First-principles data

According to rev-vdW-DF2, O adatom on Mo(321) precovered with 5.4 I atoms per nm² (surface cell area 1.11 nm²) (remark: this method missed its lab check on clean surfaces) has a formation energy relative to H2O(g) and H2(g) of -1.27 eV and a coverage-induced change in adsorption energy from the clean surface (positive if weaker) of 0.55 eV.
According to HISS + one-dimensional multiphonon theory with HSE06 coupling, Cd on Ga's site next to Cd on Ga's site in wurtzite GaN in P63mc (net spin 1 μB at charge -1 and 0 μB at charge -2) (remark: the pair isn't bound at some charges; from an extrapolated curve; other routes probably dominate; such values missed their lab check badly, and real capture can be far faster) has a hole capture cross section by direct multiphonon emission at 300 K for the defect in charge state -2 of 1.4e-19 cm².
According to DD-PBE0 on HSE06 geometries, interstitial Rh in 4H-SiC in P63mc (4H polytype, charge +2, spin 1/2, about Cs symmetry) has a sum of C atomic spin populations of 0.30 electrons, a sum of Rh atomic spin populations of 0.50 electrons and a sum of Si atomic spin populations of 0.20 electrons.
According to harmonic transition-state theory on r2SCAN+rVV10//rev-vdW-DF2, CH3CH2OH* → CH3CH2O* + H* on Rh(111) precovered with 9.9 F/nm² (surface cell area 1.01 nm²) (remark: the same calculation in rev-vdW-DF2 missed its lab check on clean surfaces' barriers; the barrier may be too high, as the path starts above the reactants' lowest state; the slab's lower magnetic state isn't used) has a log10 of the rate constant of the forward reaction in s⁻¹ at 200 °C of -7.0, a log10 of the rate constant of the forward reaction in s⁻¹ at 300 °C of -3.4, a log10 of the rate constant of the forward reaction in s⁻¹ at 400 °C of -0.9, a log10 of the backward rate constant in site⁻¹ s⁻¹ at 300 °C and unit coverages of 2.4 and a log10 γ (reaction probability per gas-phase collision with the surface, no blocking by the layer, 300 °C) of -5.3.
At the r2SCAN meta-GGA level, an ordered alloy with Se on 1 of 16 Ru sites in Ru in P63/mmc (neutral Ru15Se cell of symmetry Pm, in tension along [0001], other stresses relaxed) (remark: run without spin, though a magnetic state lies lower at the highest stress; the cell distorts with no load, and only one orientation of that was followed) shows a deformation energy ΔE at 11.2% strain in tension of 173.5 meV atom⁻¹ and a deformation energy ΔE at 12.5% strain in tension of 200.8 meV atom⁻¹.
At the RPBE + transition-state theory with a kT/h prefactor level, near-interface O vacancy in SiO2/Ge(001) (0.5 Å into the amorphous SiO2 from interface 1, total charge 0, reaction: Si-Ge + H2 → Si-H + H-Ge) (remark: one path at one site in one model; an end point may not be fully relaxed; may include a change elsewhere in the stack; more than one step, with one saddle converged; not checked against measurements) shows a log10 kr (s⁻¹, ZPE-corrected, T = 125 °C) of -4.3 and a log10 kr (s⁻¹, ZPE-corrected, T = 400 °C) of 3.0.
According to r2SCAN meta-GGA, one impact of a neutral 25 eV F atom on reconstructed F-terminated a-SiO2 surface (impacting along the normal, in-plane distances 0.56 Å from F (1.4 Å below the top) and 0.92 Å from Si (2.3 Å below the top), at 0 K, when the force on the projectile peaks) (remark: not checked against measurements; one trajectory, not a mean; a learned potential made the glass) has a potential energy relative to the slab at rest and the projectile at infinity of 10.37 eV.
According to DFT (PBEsol), diffusion of the pair of substitutional Si and a vacancy on Ta sites along the (10-13) twin boundary in WC-type TaN (remark: not checked against measurements; not relaxed in its magnetic state) has a ΔE_seg (reference: same defect in bulk TaN, negative = segregation favored) of -3.41 eV.